Simulation summary

With LDA, we obtain for TiMoP2(010) (Imm2) (film 9.8 angstroms in thickness) a work function of 4.84 eV. Calculations on AgFeAs (P4/nmm) with PBE (remark: doubtful) yield a density of states within about 0.4 eV of the Fermi level of 0.513 states/eV per atom. With PBEsol, we obtain for β-MoSi2(0001) (film 10.9 angstroms in thickness) a surface energy of 2.29 J/m2. Calculations on In4GaTe5 (C2/m) with MACE-MPA-0 (machine-learned potential) yield a volume of 30.0 Å³/atom. With PBE, we obtain for the (11-20) surface of MoCoNiSi3 (R3m) (7.5 Å film) (remark: doubtful: it includes the strain energy of another functional's geometry) a surface energy of 1.83 J/m2. Calculations on Al2AsSb(11-20) (R3m) (film 6.3 angstroms in thickness) with PBE yield a surface energy of 0.61 J/m2. With r2SCAN, we obtain for SrCa2Ga3Ge3H3 (R3) a formation energy of -0.55 eV/atom. Calculations on Zr4CN3 (Pm-3m) with r2SCAN yield a volume of 12.3 Å³/atom. With PBEsol+D3(BJ)-ATM, we obtain for AlGa3N4 (P-43m) a highest zone-centre vibration of the computed cell of 703.5 cm⁻¹ and an energy of mixing from AlN and GaN in the F-43m structure of 1.256 meV/atom. Calculations on SrB4S7 (Pmn21) with PBEsol yield a formation energy of -0.78 eV/atom. With PBEsol, we obtain for a (110)-oriented surface of stishovite (SiO2) (P42/mnm) (film 11.9 angstroms in thickness) an electron affinity of 4.15 eV. Experiment gives SiO2 (phase not stated) an electron affinity of 0.9 eV. Calculations on hexagonal InN(11-20) (film 5.3 angstroms in thickness) with PBEsol yield an ionization energy of 5.28 eV.